DFT results

* trigonal Zr₂TaC₂N (space group #156), on the lattice of HfZr2C2N: TPSS density of states within about 0.2 eV of the Fermi energy 0.307 states/eV per atom
* rhombohedral In₃Au₂Pd (space group #160): r²SCAN density of states within about 0.2 eV of the Fermi energy 0.384 states/eV per atom
* NbSe₂ (niobium diselenide), two-dimensional structure, +2.4% biaxial strain in its plane: GGA-PBEsol density of states within about 0.2 eV of the Fermi energy 0.911 states/eV per atom, E_strained − E_unstrained 14.12 meV per atom, mean in-plane stress (σxx + σyy)/2 (negative in compression) 2.788 N/m
* trigonal W₃Se₄Te₂ (space group #156), on the lattice of Pt3Se4Te2: rVV10 (remark: doubtful) density of states within about 0.2 eV of the Fermi energy 0.807 states/eV per atom
* cubic TiNbSnSrO₆ (space group #216), +1.5% biaxial strain in the (001) plane: GGA-PBE density of states within about 0.2 eV of the Fermi energy 0.279 states/eV per atom, E_strained − E_unstrained 5.569 meV per atom, average in-plane stress (tensile positive) 4.739 GPa
* trigonal Ga₂PSb (space group #156), on the lattice of In2PSb: GGA-PBE density of states within about 0.2 eV of the Fermi energy 0.110 states/eV per atom
* rhombohedral Al₄NiCo₃ (space group #146): LDA density of states within about 0.2 eV of the Fermi energy 0.776 states/eV per atom
* trigonal SnMnNAs (space group #156): RPBE density of states within about 0.2 eV of the Fermi energy 0.327 states/eV per atom, average vF 3.489 10⁵ m/s, spin polarization P close to the Fermi level -5.86 %, max. atomic spin moment ms 3.040 μ_B